Computed values

Formula	Case	Method	Remark	Isotropic ¹¹⁹Sn hyperfine coupling a [MHz]	Axial ¹¹⁹Sn hyperfine coupling b (A∥ = a + 2b) [MHz]
rutile SnO2	Sc replacing Sn, charge +1, spin 1, about C2v symmetry, nucleus: Sn with 6 O at 2.06 to 2.08 Å, 3.61 Å from the atom with the most spin, mean of 4 alike	PBEsol on HSE06 geometries	not a gapped ground state in this method; the isotropic part lacks core polarization	21.4	-0.50